Calculated properties

At the r2SCAN+SOC level, holes in BaGaAsO (P63mc) shows a Seebeck coefficient at 600 K (doping 1e+18 per cm³) of 539 μV/K, a Seebeck coefficient at 600 K (doping 1e+19 per cm³) of 346 μV/K, a Seebeck coefficient at 600 K (doping 1e+20 per cm³) of 188 μV/K and a Seebeck coefficient at 600 K (doping 1e+21 per cm³) of 77 μV/K. According to r2SCAN+U, LuCu3Fe4O12 (Im-3) (remark: has imaginary modes) has a most imaginary phonon frequency of -17 cm-1, a highest phonon frequency of 646 cm-1 and a highest longitudinal phonon frequency at gamma of 615 cm-1. According to HSE06+SOC, conduction electrons in Bi2Hf2Ni4Sb2Zr (No. 121) has a Seebeck coefficient at 600 K (doping 1e+18 per cm³) of -540 μV/K, a Seebeck coefficient at 600 K (doping 1e+19 per cm³) of -422 μV/K, a Seebeck coefficient at 600 K (doping 1e+20 per cm³) of -237 μV/K and a Seebeck coefficient at 600 K (doping 1e+21 per cm³) of -94 μV/K. According to r2SCAN+rVV10 and r2SCAN, LiUO2(AsO4)·4H2O (No. 85) has a mean longitudinal polar phonon of 56 meV. At the r2SCAN+rVV10 and HSE06 level, F2NiO4 (No. 29) shows a largest shear thickness coupling k2 of 0.2 %, a largest clamped film e31f of 0.05 C/m² and a largest harvesting figure of 0.09 GPa. According to r2SCAN, As2Ba2MnO2Zn2 (No. 139) has a rms displacement along one axis at 0 K (Ba) of 0.037 Å, a rms displacement along one axis at 0 K (Mn) of 0.047 Å, a rms displacement along one axis at 0 K (Zn) of 0.048 Å, a rms displacement along one axis at 0 K (As) of 0.042 Å and a rms displacement along one axis at 0 K (O) of 0.064 Å. According to r2SCAN+rVV10, suredaite (PbS3Sn) has a mean on site force constant (Pb) of 65 N/m, a mean on site force constant (Sn) of 168 N/m and a mean on site force constant (S) of 109 N/m. According to r2SCAN, hydroxylborite (BH3Mg3O6) has a nearest neighbours (H–O) of 0.96 Å, a nearest neighbours (B–O) of 1.39 Å and a nearest neighbours (Mg–O) of 2.05 Å.